r2SCAN run on CaLiF3 (No. 161) finished: volume = 11.4 Å³ per atom
HSE06 run on Zn2YCsSe4 (No. 12) finished: calculated least direct gap = 3.18 eV